DFT results

| crystal | system | functional | remark | result |
|---|---|---|---|---|
| otherwise H-covered Si(110) | reaction PH3(g) → PH2* + H* (dissociative adsorption; PH2 goes to the Si atom and H to the Ge atom) at two bonded surface atoms (bare Si and bare Ge), 1.25 nm² cell | transition-state theory on RPBE//r²SCAN+rVV10 | r2SCAN+rVV10 missed its lab check on barriers | log10 of the rate coefficient in s⁻¹ for crossing the barrier out of the adsorbed state at 800 °C 9.8 |
| O-site F dopant in amorphous InGaZnO (In/Ga/Zn = 10/1/1) | charge: +1, species: fluoride, F neighbors: In 2.22 Å, In 2.26 Å, In 2.35 Å | r2SCAN meta-GGA | a learned potential made the glass | harmonic wavenumber of the highest localised defect vibration (host immobilised) 322 cm^-1; Bader charge q$_{Bader}$ of that F -0.80 e |
| Al$_{0.75}$Sc$_{0.25}$N (wurtzite), Y content 8.33% of cation sites | (0001) film biaxially strained by +1%, one Al$_{32}$Sc$_{12}$Y$_{4}$N$_{48}$ SQS, P reversal in 48 f.u., lowest path found, path unconstrained | DFT-LDA | not checked against measurements | switching barrier E$_{b}$ 58.3 meV per formula unit |
| Ir(cyclo[CCHCHCHCH]) adsorbed on Al/Ir-terminated IrAl(110) | - | RPBE//rev-vdW-DF2 | the same calculation in rev-vdW-DF2 missed its lab check | formation energy w.r.t. Ir(s) + CH$_{4}$(g) + H$_{2}$(g) 7.44 eV |